Computed values

PBEsol predicts that YAlP2 (space group P3m1) has an elastic modulus C44 of -3.88 GPa.
MACE-MPA-0 (machine-learned potential) predicts that Pd2Tl3 (space group P-3m1) has an elastic modulus C44 of 12.92 GPa, a νH of 0.397, a polycrystalline longitudinal sound velocity of 2.439 km/s, a speed of sound (shear waves, polycrystal) of 1.010 km/s and a ΘD (elastic) of 119.2 K.
MACE-MPA-0 (machine-learned potential) gives CuGaSnTe4 (space group I-4) an elastic modulus C44 of 19.49 GPa, a νH of 0.271, a polycrystalline longitudinal sound velocity of 2.920 km/s, a speed of sound (shear waves, polycrystal) of 1.636 km/s and a ΘD (elastic) of 170.7 K.
PET-OMAD-S+D3(BJ) (machine-learned potential) predicts that KScS2 (space group P-3m1) has an elastic modulus C44 of 31.53 GPa, a νH of 0.245, a polycrystalline longitudinal sound velocity of 5.939 km/s, a speed of sound (shear waves, polycrystal) of 3.453 km/s and a ΘD (elastic) of 409.9 K.
HSE06 predicts that Pt3Cu2 (space group R-3m) has an elastic modulus C44 of 47.90 GPa, a νH of 0.339, a polycrystalline longitudinal sound velocity of 4.357 km/s, a speed of sound (shear waves, polycrystal) of 2.149 km/s and a ΘD (elastic) of 297.9 K.
PET-MAD-S 1.6+D3(BJ) (machine-learned potential) gives Cs2SnCl5I (space group I4mm) an elastic modulus C44 of 10.14 GPa, a νH of 0.269, a polycrystalline longitudinal sound velocity of 2.477 km/s, a speed of sound (shear waves, polycrystal) of 1.393 km/s and a ΘD (elastic) of 143.5 K.
PET-OMat-S (machine-learned potential) predicts that ordered AlP0.6As0.2Sb0.2 (space group R3m) has an elastic modulus C44 of 33.90 GPa, a νH of 0.269, an empirically predicted hardness HV of 5.682 GPa, a polycrystalline longitudinal sound velocity of 6.239 km/s, a speed of sound (shear waves, polycrystal) of 3.506 km/s and a ΘD (elastic) of 408.2 K.
PET-MAD-S 1.6 (machine-learned potential) predicts that ordered HgS0.8Te0.2 (space group R3m) has an elastic modulus C44 of 10.68 GPa, a νH of 0.379, a polycrystalline longitudinal sound velocity of 2.991 km/s, a speed of sound (shear waves, polycrystal) of 1.322 km/s and a ΘD (elastic) of 146.6 K.
BEEF-vdW predicts that ZrMoSe4 (space group P-6m2) has an elastic modulus C44 of 2.56 GPa and a νH of 0.278.
PET-OMat-S (machine-learned potential) gives CuAgMnSiTe4 (space group I-4) an elastic modulus C44 of 23.19 GPa, a νH of 0.333, a polycrystalline longitudinal sound velocity of 3.538 km/s, a speed of sound (shear waves, polycrystal) of 1.769 km/s and a ΘD (elastic) of 191.7 K.
PBEsol gives In3As2P (space group I-4m2) an elastic modulus C44 of 37.20 GPa, a νH of 0.295, an empirically predicted hardness HV of 4.218 GPa, a polycrystalline longitudinal sound velocity of 4.246 km/s, a speed of sound (shear waves, polycrystal) of 2.289 km/s and a ΘD (elastic) of 252.8 K.
MACE-MPA-0 (machine-learned potential) gives TlSbTeO6 (space group P312) an elastic modulus C44 of 11.27 GPa, a νH of 0.303, a polycrystalline longitudinal sound velocity of 3.831 km/s, a speed of sound (shear waves, polycrystal) of 2.038 km/s and a ΘD (elastic) of 262.1 K.
MACE-MPA-0 (machine-learned potential) gives Rh2PtInB (space group P4/mmm) an elastic modulus C44 of 23.90 GPa, a νH of 0.375, a polycrystalline longitudinal sound velocity of 4.663 km/s, a speed of sound (shear waves, polycrystal) of 2.085 km/s and a ΘD (elastic) of 287.6 K.
PET-MAD-S 1.6 (machine-learned potential) gives Ta2SiC (space group R-3m) (remark: doubtful: the cell is unstable against strain in DFT) an elastic modulus C44 of 86.29 GPa, a νH of 0.328, a polycrystalline longitudinal sound velocity of 5.083 km/s, a speed of sound (shear waves, polycrystal) of 2.573 km/s and a ΘD (elastic) of 358.6 K.
PBEsol predicts that VNi2Si2 (space group I4/mmm) has an elastic modulus C44 of 64.53 GPa and a largest single-site spin moment (m_max) of 0.761 μ_B.
MACE-MPA-0 (machine-learned potential) gives Ta2Nb3TiC6 (space group P3m1) an elastic modulus C44 of 223.9 GPa, a νH of 0.254, a polycrystalline longitudinal sound velocity of 7.916 km/s, a speed of sound (shear waves, polycrystal) of 4.545 km/s and a ΘD (elastic) of 673.0 K.
PET-OMAD-S (machine-learned potential) predicts that ZrTi2RuN4 (space group R3m) has an elastic modulus C44 of 173.6 GPa, a νH of 0.270, a polycrystalline longitudinal sound velocity of 7.893 km/s, a speed of sound (shear waves, polycrystal) of 4.431 km/s and a ΘD (elastic) of 683.1 K.
MACE-MPA-0 (machine-learned potential) gives Ti6CO2 (space group P-31m) an elastic modulus C44 of 86.99 GPa, a νH of 0.314, a polycrystalline longitudinal sound velocity of 8.100 km/s, a speed of sound (shear waves, polycrystal) of 4.216 km/s and a ΘD (elastic) of 607.6 K.
PET-OMAD-S (machine-learned potential) gives ordered Cd0.75Hg0.25S0.5Te0.5 (space group R3m) an elastic modulus C44 of 12.98 GPa, a νH of 0.359, a polycrystalline longitudinal sound velocity of 3.350 km/s, a speed of sound (shear waves, polycrystal) of 1.572 km/s and a ΘD (elastic) of 170.9 K.
PET-OMAD-S (machine-learned potential) gives Ru2Ge (space group P-62m) an elastic modulus C44 of 106.0 GPa, a νH of 0.352, a polycrystalline longitudinal sound velocity of 5.593 km/s, a speed of sound (shear waves, polycrystal) of 2.672 km/s and a ΘD (elastic) of 371.0 K.
MACE-MPA-0 (machine-learned potential) gives Ga5NAs4 (space group I-4) an elastic modulus C44 of 43.68 GPa, a νH of 0.281, an empirically predicted hardness HV of 5.046 GPa, a polycrystalline longitudinal sound velocity of 4.551 km/s, a speed of sound (shear waves, polycrystal) of 2.512 km/s and a ΘD (elastic) of 303.2 K.
PET-OMat-S (machine-learned potential) gives HfMoNi6 (space group P-6m2) an elastic modulus C44 of 69.20 GPa, a νH of 0.320, a polycrystalline longitudinal sound velocity of 5.453 km/s, a speed of sound (shear waves, polycrystal) of 2.804 km/s and a ΘD (elastic) of 405.2 K.
SevenNet-l3i5 (machine-learned potential) gives TiNb2Mn3 (space group P4/mmm) an elastic modulus C44 of 38.06 GPa, a νH of 0.394, a polycrystalline longitudinal sound velocity of 5.687 km/s, a speed of sound (shear waves, polycrystal) of 2.380 km/s and a ΘD (elastic) of 332.5 K.
PBEsol predicts that Na4BaBi2 (space group R-3m) has an elastic modulus C44 of 11.42 GPa, a νH of 0.235, a polycrystalline longitudinal sound velocity of 2.907 km/s, a speed of sound (shear waves, polycrystal) of 1.710 km/s and a ΘD (elastic) of 177.2 K.
SevenNet-l3i5 (machine-learned potential) predicts that RuRh2Pt (space group I-4m2) has an elastic modulus C44 of 129.1 GPa, a νH of 0.353, a polycrystalline longitudinal sound velocity of 5.345 km/s, a speed of sound (shear waves, polycrystal) of 2.549 km/s and a ΘD (elastic) of 349.5 K.
LDA gives Rb2In2PbSn (space group P4mm) an elastic modulus C44 of 7.98 GPa, a νH of 0.302, a polycrystalline longitudinal sound velocity of 2.500 km/s, a speed of sound (shear waves, polycrystal) of 1.330 km/s and a ΘD (elastic) of 136.8 K.
PET-OMAD-S (machine-learned potential) predicts that Mg2Lu2Zr (space group I4/mmm) has an elastic modulus C44 of 44.74 GPa, a νH of 0.250, a polycrystalline longitudinal sound velocity of 3.577 km/s, a speed of sound (shear waves, polycrystal) of 2.066 km/s and a ΘD (elastic) of 235.5 K.
PBEsol predicts that TiRuRhAl (space group P4mm) has an elastic modulus C44 of 104.6 GPa, a νH of 0.290, a polycrystalline longitudinal sound velocity of 6.585 km/s, a speed of sound (shear waves, polycrystal) of 3.582 km/s and a ΘD (elastic) of 496.9 K.
PET-OMAD-S (machine-learned potential) gives KCdSbBr6 (space group P312) an elastic modulus C44 of 4.65 GPa, a maximum zone-centre phonon frequency ω_max of the modelled cell of 173.8 cm⁻¹, a νH of 0.345, a polycrystalline longitudinal sound velocity of 2.155 km/s, a speed of sound (shear waves, polycrystal) of 1.049 km/s and a ΘD (elastic) of 107.2 K.
PET-MAD-S 1.6 (machine-learned potential) predicts that Li2RaSiS4 (space group I-42m) has an elastic modulus C44 of 11.39 GPa, a νH of 0.342, a polycrystalline longitudinal sound velocity of 4.313 km/s, a speed of sound (shear waves, polycrystal) of 2.114 km/s and a ΘD (elastic) of 247.2 K.
PBEsol predicts that TiPdZnIn (space group F-43m) has an elastic modulus C44 of 72.21 GPa, a directionally averaged bare plasma frequency of 4.101 eV, a mean ρ0 × λ over crystal directions of 13.46 10⁻¹⁶ Ω m² and a νH of 0.402.
PBEsol gives Ge7C9 (space group P3m1) an elastic modulus C44 of 108.2 GPa, a νH of 0.204, a polycrystalline longitudinal sound velocity of 8.014 km/s, a speed of sound (shear waves, polycrystal) of 4.886 km/s and a ΘD (elastic) of 715.4 K.